Calculated properties

Tl2Ga2SeTe3 (Cmmm)
functional: GGA-PBEsol
cell volume per atom: 29.2 Å³/atom

WMoO6 (Amm2)
functional: r²SCAN
cell volume per atom: 14.1 Å³/atom

GaAlNAs (P3m1), +2.4% [11-20] uniaxial strain, lateral dimensions fixed
functional: RPBE
N(E) within ~0.2 eV of EF: 0.093 states/eV per atom

TiSnO4 (Pnc2), -1.6% uniaxial strain along [010]
functional: GGA-PBE
first-shell O bond distance (max.): 2.230 Å
avg. transverse strain εT: 0.590 %